Simulation summary

We ran PBE+D3(BJ) on the (11-20) face of rhombohedral Al2 As1 P1 in R3m, no. 160 (3.9 Å film) and found that its ionisation energy is 5.68 eV. We ran PBE on the (10-10) face of hexagonal Cd1 Mg1 Se2 in P63mc, no. 186 (11.2 Å film) and found that its ionisation energy is 5.74 eV.